Simulation summary

formula  case  method  remark  Gibbs energy barrier at 80 °C (largest rise from the reactants or any minimum reached first) [kJ/mol]  log10 of the Eyring rate per bond in s⁻¹ (80 °C, 1 mol/L of etchant)
the aqueous cleavage of the W-O bond of WO2(OH)-OWO2OH (a cluster model of WO3) by OH⁻  3 further explicit waters, etchant at 1 mol/L, hydrolysis  ωB97M-V/SMD//B3LYP-D4  this method missed its lab check; the change with temperature is unreliable; the metal has fewer neighbors than in many solids, so may react far more easily than its film; the metal may hold too few waters; ωB97M-V's barriers on metals are below measured ones; forms with a further bridge, which can be much lower, were left out  51.8  5.2